Simulation summary

When orthorhombic LaYO3 (001) (11.7 Å thick layer) is calculated with r2SCAN+D3(BJ)-ATM, the ionization potential (IP) is 5.00 eV.
We ran r2SCAN+D4 on a neutral Ag-on-Ca antisite in Sr2CaAg2 (space group P4/mbm) (30-atom cell) and found that its mean density of states in a window of roughly ±0.4 eV centred on E_F is 0.627 states/eV per atom.
We ran DFT-PBEsol on BaCuBiSe3 (010) (space group P2_1/m) (4.2 Å thick layer) and found that its electron affinity (EA) is 3.09 eV.
When Zr3Ti2TaN6 (space group C2/m) is calculated with r2SCAN+SOC (remark: doubtful: it includes the strain energy of another functional's geometry), the formation energy per atom is -1.77 eV per atom.
When NbRu3Ge2 (110) (space group P4/mmm) (4.2 Å thick layer) is calculated with hybrid DFT (HSE06), the work function φ is 4.63 eV.
We ran DFT (r2SCAN) on Mn6Co5Ge (010) (space group Cmmm) (6.0 Å thick layer) and found that its net spin moment is 2.61 Bohr magnetons per atom.
We ran r2SCAN+rVV10 on MoWO4F4 (space group C2/m) and found that its formation energy per atom is -2.54 eV per atom.
When MgCd4S3Se2 (space group R3m) is calculated with DFT (r2SCAN), the electron effective mass is 0.15 mₑ.
When a neutral P vacancy (site 3 of 3) in CuGe2P3 (space group Cc) (36-atom cell, from the pure elements) is calculated with PET-OMAD-S (machine-learned potential), the defect formation energy is 1.57 eV.
We ran DFT (LDA) on AlIn2GaP3Sb (space group Pm) and found that its directional harmonic mean hole mass ⟨1/m_h*⟩⁻¹ is 0.141 mₑ.
When Ba2Sr2P2O (space group I4/mmm) is calculated with optB88-vdW, the c44 is 22.96 GPa, the Poisson's ratio (Voigt–Reuss–Hill average) is 0.242, the polycrystalline P-wave velocity is 4.617 km s⁻¹, the polycrystalline shear wave velocity is 2.693 km s⁻¹ and the Debye temperature from elastic wave velocities is 290.8 K.
When a neutral Ta-site vacancy (V_Ta) in Ta2Pd9Ga (space group P4/mmm) (24-atom supercell, elemental reference states) is calculated with SOGGA (remark: doubtful: it includes the strain energy of another functional's geometry), the defect formation energy is 2.44 eV.
When the (11-20) surface of Ti3VC2P2 (space group P3m1) (7.8 Å film) is calculated with MGGAC, the mean density of states in a window of roughly ±0.2 eV centred on E_F is 0.410 states/eV per atom.
When Hf3ZrSe6 (space group R-3) is calculated with DFT-PBEsol, the computed E_g is 0.00 eV.
When LaInOSe2 (101) (space group P4/nmm) (7.8 Å thick layer) is calculated with N12, the electron affinity (EA) is 2.61 eV.
We ran rev-vdW-DF2 on Ba2CaIn2Sb4 (010) (space group C2/m) (7.7 Å thick layer) (remark: doubtful) and found that its mean density of states in a window of roughly ±0.2 eV centred on E_F is 0.321 states/eV per atom.
When a neutral Mg interstitial (Mg_i) in Na2MgZrSe4 (space group P2/m) (32-atom supercell, elemental reference states) is calculated with MACE-MPA-0+D3(BJ) (machine-learned potential), the defect formation energy is 0.63 eV.
We ran DFT-PBEsol on an In-for-Cd substitution (In_Cd) (4-fold site) in NaCd4As3 (space group R-3m) (site fraction 1/16) and found that its mean density of states in a window of roughly ±0.4 eV centred on E_F is 0.119 states/eV per atom.
We ran vdW-DF-cx on a P-for-Ru substitution (P_Ru) in RuAl2 (space group Fddd) (site fraction 1/8) and found that its computed energy gap between occupied and unoccupied states is 0.000 eV.
When the (001) surface of CrCuAl (space group P4/nmm) (8.4 Å film) is calculated with hybrid DFT (HSE06), the work function φ is 4.82 eV.
When Cs2SCl4Br2 (space group I4/mmm) is calculated with hybrid DFT (HSE06), the computed E_g is 2.73 eV.
When Y7Pd2S2 (space group Imm2) is calculated with r2SCAN+SOC, the mean density of states in a window of roughly ±0.4 eV centred on E_F is 0.832 states/eV per atom.
We ran MACE-MPA-0 (machine-learned potential) on Sc2Ir3In2 (space group Cm) and found that its volume per atom is 18.8 Å^3/atom.
When In3Ga3P2As4 (space group Pm) is calculated with optPBE-vdW, the polycrystalline shear wave velocity is 2.506 km s⁻¹ and the Debye temperature from elastic wave velocities is 280.4 K.